Crystal, Case, Method, Remark, Result
diffusion of tungsten along the Σ3 (112)[1-10] symmetrical tilt grain boundary in face-centered cubic iridium, -, RPBE, the same calculation in r2SCAN missed its lab check, ΔE_sub of W relative to the most stable W state there 0.00 eV; E(W_Ir + V_Ir pair) − E(most stable W state there) 1.38 eV
amorphous In-Ga-Zn-O (In:Ga:Zn = 2:3:1), "O atom (bonded to 1 In, 2 Ga and 1 Zn at 1.88 to 2.27 Å), defect-free, quenched sample 8", r²SCAN with semicore states, such values missed their lab check; a learned potential made the glass, ¹⁷O quadrupole coupling constant (C_Q) 4.20 MHz
the reaction SiCl3CH2CHCH2* → SiCl2CH2CHCH2* + Cl* on Co/Si-terminated CoSi2(110), -, rev-vdW-DF2, this method missed its lab check, forward activation barrier from the adsorbed reactant 0.55 eV; TS energy vs. gas-phase reactant -0.84 eV
pristine Ru(0001), "band of the C-C stretch of CH3 bonded to C (mixed with the rock of CH3 bonded to C; the highest in wavenumber of 4 such; 2 modes per cell) at the reacting site after the step SiH3(NiPr2) → SiH3* + NiPr2*, 1.0 nm² cell", r²SCAN+rVV10, such values missed their lab check in r2SCAN+rVV10; the product may have lower forms, ν̃_harm of the band's lowest-wavenumber component 1096 1/cm; max. harmonic freq. in the band 1109 1/cm